Calculated properties

With r2SCAN, we obtain for monoclinic BaSr2NiO4 (C2/c) (under 5 GPa) a net spin moment of 0.25 μ_B/atom. Calculations on monoclinic ordered HgTeSe1.5S0.5 (Cm) with HSE06+D3(BJ) (remark: without LO-TO splitting) yield a maximum zone-center phonon frequency (no LO-TO splitting) of 317 1/cm.